Calculated properties

We ran HSE06+rVV10 on r²SCAN+rVV10 geometries on one Ta atom on free-standing pristine monolayer 1H-MoSe2 (remark: not checked against measurements; the top is a crossing of two electronic states; a trap on the path costs more to leave; the highest hop lies on one face, not in the crossing) and found that its out-of-plane migration barrier through the layer from the landing site is 0.33 eV. We ran RPBE on r²SCAN+rVV10 geometries on one K atom on suspended graphene with a H-saturated double vacancy, each of its 4 edge atoms bearing one H (remark: not checked against measurements) and found that its out-of-plane migration barrier through the layer from the landing site is 4.28 eV.